First-principles data

crystal  symmetry  system  method  remark  result
a shorted capacitor of wurtzite GaN (0001) between Al(111) electrodes  -  8 cation planes thick, fcc Al strained to fit the film, single domain  PBEsol with a finer k-mesh on r2SCAN+rVV10 geometries  the same calculation in r2SCAN+rVV10 missed its lab check; an electrode reconstructed; an interface reacted; sensitive to the k-mesh; includes any change in the interface's bonding  n-type SBH difference between polarization states (away from minus toward the electrode) -0.02 eV
amorphous-phase In₂O₃  -  O atom (bonded to 4 In; 3.25 Å from the defect) at an O vacancy holding one H (charge +1; as H on metal; the missing O was bonded to 3 In; nearest metals In at 2.2 Å, In at 2.2 Å, In at 2.3 Å, In at 3.8 Å and In at 3.8 Å)  DFT-r2SCAN  such values missed their lab check; a learned potential made the glass  C_Q(¹⁷O) 3.41 MHz; EFG tensor asymmetry 0.46
OH-terminated amorphous HfO₂ (6.7 OH nm⁻²)  -  tetrakis(dimethylamido)hafnium adsorbed on a full inhibitor layer of benzenethiol (bound by PhSH + OH* → C6H5S* + H2O; 4.2 per nm²), less one molecule per cell,, 1.19 nm² surface unit cell  transition-state theory on rev-vdW-DF2//r2SCAN+rVV10  not checked against measurements; one patch of a glass that a learned potential made; with estimated vibrations  log10 k_des (k_des in s⁻¹) for desorption of the intact molecule at 150 °C 11.7
oxidative addition reaction [Ir(acac)] + NH₃ → [IrH(acac)(NH₂)] in the gas phase  -  acac: acetylacetonate  PW6B95-D3(BJ)//ωB97X-D3(BJ)  the same calculation in ωB97M-V missed its lab check on activation energies  enthalpy of activation at 298 K (singlet pathway, from separated reactants) -64.8 kJ/mol
Al in place of Hf paired with a vacancy of O at the 180° domain wall on (100) in polar orthorhombic (Pca21) Hf0.5Zr0.5O2  -  with the tetragonal pattern kept and the polar layers in register, cations ordered in planes that alternate along c, charge +1, defect at (0, 0, 0) and (0.25, -0.25, -0.25) of the non-polar parent's cell, 3-fold O site, one defect per 51 Å² of wall, wall moving with oxygen staying in its cation tetrahedron  r2SCAN on r2SCAN+rVV10 geometries  not checked against measurements; depends on the cell's width  barrier to domain-wall motion in the defect-free reference, same wall area 0.292 eV
a 4-layer stack of InSe in AbbA CaaC AbbA BccB stacking  -  sites lettered from the bottom, anions in capitals  rev-vdW-DF2  not checked against measurements  VB edge position relative to E_vac on the upper side -5.634 eV; vacuum-aligned CBM (top-side vacuum reference) -5.034 eV
amorphous InGaZnO₄ generated with a cooling rate of 270 K/ps  -  Ga atom (bonded to 5 O; to 4 O without the defect; 3.29 Å from the defect) at an O vacancy (charge +2; the missing O was bonded to 2 In, 1 Ga and 1 Zn; nearest metals In at 2.3 Å, Zn at 2.5 Å, In at 3.0 Å, Ga at 3.3 Å and Ga at 3.4 Å)  LAK on r2SCAN geometries  such values missed their lab check; a learned potential made the glass; includes a lasting rearrangement of the glass  quadrupole interaction constant C_Q of the ⁷¹Ga nucleus -4.3 MHz
tricarbonyl(2,3-dimethylbutadiene)ruthenium adsorbed on hydroxylated monoclinic ZrO2(-111), with 4.5 bridging OH per nm²  -  molecularly adsorbed at 0.75 per nm²  rev-vdW-DF2//r2SCAN+rVV10  not checked against measurements  E_slab+ads − E_slab − E_ads,free -0.74 eV
dissociative ionization of gaseous MoSF₂ into MoF₂ + S⁺ + 2 e⁻ by electron impact  -  -  r2SCAN-D4//ωB97X-D3(BJ)  not checked against measurements  thermochemical threshold at 0 K 15.22 eV
the reaction C2H4* → 2 CH2* on Si-terminated NbSi2(10-12)  -  -  RPBE//rev-vdW-DF2  not checked against measurements  Δ_rE for separately adsorbed species -0.13 eV
gas-phase reaction HfCp2Cl2 + Si(O)(OSiH3)2 → Hf(OSiCl(OSiH3)2)Cp2Cl  -  second reactant: a molecular model of a silanone, which is an Si=O; surface modeled: silica  PW6B95-D3(BJ)//ωB97X-D3(BJ)  not checked against measurements  reaction enthalpy ΔH_r (298 K) -288.0 kJ/mol
hexagonal Co  P6₃/mmc  brittle cleavage along a (0001) sheet of Si solutes occupying Co lattice sites, Si coverage 4.78 atoms nm⁻² or 1 per 4 primitive 1×1 cells, no net cell charge, cleavage through a 1.98 Å interlayer gap  DFT-PBEsol  -  largest site magnetic moment with the two halves pulled rigidly apart by 2.2 Å 1.76 μ_B; largest magnetic moment on any atom after complete rigid separation 1.76 μ_B
cubic intermetallic LiPdIn₂  Fm-3m  -  PBEsol + Boltzmann transport with electron-phonon scattering  the same calculation in r2SCAN missed its lab check on Hall coefficients for a constant mean free path  ordinary Hall coefficient for ω_cτ ≪ 1 at 295 K (R_H < 0 for electrons) 1.21 ×10⁻¹⁰ m³/C; phonon-limited Hall mobility μ_H at 295 K 12 cm²/Vs
rhombohedral zirconium bromide ZrBr  R-3m  r2SCAN-optimized geometry  HSE06 + Boltzmann transport with a constant relaxation time  the same calculation in r2SCAN missed its lab check on Hall coefficients for a constant mean free path; without dispersion, so weakly bound layers or chains may lie too far apart; its Fermi surface is small, so slight doping could change this greatly; it has a gap, or nearly one, in some functional, so may be no metal; the mean Hall coefficient's sign depends on the scattering that is assumed; so anisotropic that a polycrystal's value can lie far from the mean; numerically unsure, as it hardly conducts in one direction  ordinary Hall coefficient R_0 at 295 K in a weak field parallel to a (negative for electron-like carriers) 67.5 ×10⁻¹⁰ m³/C; initial slope dρ_H/dB of the ordinary Hall resistivity at 295 K for B ∥ c (negative if electron-like) 621 ×10⁻¹⁰ m³/C; ordinary R_H at 295 K (low-field limit, directional average, negative if electron-like) 252 ×10⁻¹⁰ m³/C
wurtzite GaN  P6₃mc  Mg_{Ga}, defects of charge -1 at 1×10²⁰ cm⁻³, no scattering by free electrons or holes, mean over crystal directions  PBEsol (partly with r2SCAN force constants) + T-matrix and Boltzmann transport  the same calculation in r2SCAN missed its lab check on dopants that give free carriers; the defect's scattering is probably a little low  κ_ph at room temperature for a 20 nm phonon-boundary scattering length 17.8 W/m-K; κ_ph at room temperature for a 100 nm phonon-boundary scattering length 43.3 W/m-K; κ_ph at room temperature for a 1000 nm phonon-boundary scattering length 90.6 W/m-K
CCCC* → CCC* + C* on Ir(211)  -  -  rev-vdW-DF2  -  C–C distance at the transition state (breaking bond) 2.14 Å; magnitude of the TS imaginary frequency with the slab atoms held fixed 356 cm⁻¹; net adsorbate charge at the transition state from Bader analysis -1.17 e; ΔE_ZPE‡ for the forward reaction -0.03 eV
amorphous 10:1:1 indium-gallium-zinc oxide  -  O atom (neighbours In at 2.11 Å (which has 5 O), In at 2.15 Å (5 O), In at 2.18 Å (6 O), In at 2.35 Å (6 O)), quenched structure 4, no defects, broadening of 1 eV, energy axis shifted so the ZnO peak matches experiment  LAK with a full core hole on r2SCAN geometries  not checked against measurements; a learned potential made the glass  O K-edge σ_abs at peak 1 of 2 0.82 Mb; cross section at the 2nd of 2 maxima in the O K-edge NEXAFS 0.78 Mb
pristine Pt(111)  -  one impact of a neutral 6.8 eV Xe atom, approach at 30° from perpendicular, extrapolated incoming path passing two first-layer Pt atoms at 1.38 and 1.12 Å, target temperature 0 K, depth increasing inward from the highest host atom  r2SCAN molecular dynamics  one trajectory, not a mean  potential energy change ΔV at 1.3 fs along the trajectory -0.07 eV; potential energy change ΔV at 24 fs along the trajectory -0.11 eV; potential energy change ΔV at 44.4 fs along the trajectory -0.07 eV; potential energy change ΔV at 65 fs along the trajectory 0.38 eV; potential energy change ΔV at 87.8 fs along the trajectory 2.85 eV; potential energy change ΔV at 93.5 fs along the trajectory 3.24 eV
the reaction Mo((CH3)3CN)2(N(CH3)2)2* → Mo(CH3C(CH2)(CH3)N)((CH3)3CN)(N(CH3)2)2* + H* on Mo(110) precovered with 4.6 O per nm²  -  1.75 nm² cell  optB88-vdW//rev-vdW-DF2  the same calculation in rev-vdW-DF2 missed its lab check on clean surfaces' barriers  activation barrier relative to the adsorbed reactant 1.20 eV; transition-state energy relative to the gas-phase reactant -2.98 eV; TS energy shift, covered minus clean surface, gas-referenced 0.85 eV
a free-standing (101) film of 5 cation layers cut from tetragonal (P42/nmc) Hf0.5Zr0.5O2  -  indexed on a 3.6 × 3.6 × 5.2 Å cell, Hf and Zr in alternate planes, with 1 × (O added as a peroxide) on each face per 45 Å² cell  r2SCAN+rVV10  not checked against measurements  percent change in the distance between cation planes 1 and 2 with respect to the bulk (counting inward from each surface and averaging the two) -1.8 %; percent change in the distance between cation planes 2 and 3 with respect to the bulk (counting inward from each surface and averaging the two) -0.2 %
wurtzite-structure AlN  -  σ = 0  r2SCAN+rVV10  -  Bader charge of Al (average) 2.50 e; Bader charge of N (average) -2.50 e
indium-doped wurtzite AlN (33.3% of cation sites)  -  (0001) film, ε_xx = ε_yy = +1%, single SQS cell (Al₃₂In₁₆N₄₈)  DFT-PBEsol  the same calculation in r2SCAN+rVV10 missed its lab check  thickness coupling coefficient kt² 6.9 %
monolayer MoSe₂ capped with one MoSSe layer (Se-Mo-S, S facing up) in AbA BaB stacking order  -  stacking written from the bottom layer up, anion sites capitalized, lattice mismatch fully accommodated by strain  rev-vdW-DF2  not checked against measurements; sensitive to the choice of valence shells  d_int (distance between the layers' facing atomic planes) 3.177 Å
Cl-exchanged β-Si₃N₄(0001) (initially 6.0 OH and 6.0 NH per nm², 2.0 OH per nm² replaced by Cl)  -  reaction OH(surface) + 1/2 Cl2(g) → Cl(surface) + 1/2 O2(g) + 1/2 H2(g), surface unit cell of 1.50 nm²  HSE06//r2SCAN+rVV10  not checked against measurements; the starting surface has a lower form  mean energy change of the reaction on going from zero to this coverage 1.90 eV